Computed values

We ran r²SCAN on Ga₅Cu₂La [Immm] and found that its formation energy per atom is -0.38 eV atom⁻¹.
When a ScBi₃S₆(101̄1) slab [R3̄] is calculated with r2SCAN+rVV10, the surface energy γ is 0.48 J/m^2.
We ran r²SCAN on a Ni₅Mn₂Ge(201) slab [Pbam] and found that its surface energy γ is 1.84 J/m^2.
When stranskiite (CuZn₂As₂O₈) is calculated with r2SCAN+U, the calculated bandgap is 1.81 eV.
We ran r²SCAN on Y4TeS5 [C2/m] and found that its r2SCAN Boltzmann-transport lattice thermal conductivity κl along the best-conducting direction at 300 K is 6.11 W/m·K.
When La₂Sr₂O₅ [Cmcm] is calculated with r²SCAN, the calculated Kane parameter Ep for the transition across the lowest direct bandgap is 0.01 eV.
We ran r2SCAN+D4 on alpha-germanium telluride and found that its magnetization M is 0.00 μB per atom.
We ran r²SCAN on MgAg₂SiTe₄ [I4̄] and found that its calculated bandgap is 1.32 eV.
We ran r²SCAN on a Cd₅RhTb₆(001) slab [Immm] and found that its surface energy γ is 1.03 J/m^2.
When Na2SiO3 (Cmc21) is measured, the formation enthalpy is -1554.9 kJ/mol (298 K). We ran r2SCAN+rVV10 on Na₂SiO₃ (sodium metasilicate) [Cmc2₁] and found that its formation energy per atom is -2.58 eV atom⁻¹.
We ran r²SCAN on Cu₈Mg₃Li [R3m] and found that its bulk resistivity times mean free path, ρ0λ is 11.9 10⁻¹⁶ Ω m², its ρλ along the best axis is 11.0 10⁻¹⁶ Ω m², its worst-axis ρλ product is 12.4 10⁻¹⁶ Ω m² and its transport spin polarization (negative if minority spins dominate) is 0.00 %.
When an Al₂Mn₃B₂(150) slab [Cmmm] is calculated with r²SCAN, the surface energy γ is 2.19 J/m^2.
When TiCrIr2B2 [P-62m] is calculated with r2SCAN, with independent particles, the k_film(365 nm) is 3.25 and the optical constant n of the film at a wavelength of 365 nm is 3.21.
When a CdSm₂Sb₄(113) slab [P4̄m2] is calculated with r²SCAN, the vacuum work function is 4.32 eV.
We ran r²SCAN on LaSnSbO6 [P312] and found that its bulk modulus B0 is 140 GPa.
When an In₅CdTm₂(113) slab [P4/mmm] is calculated with r²SCAN, the vacuum work function is 3.93 eV.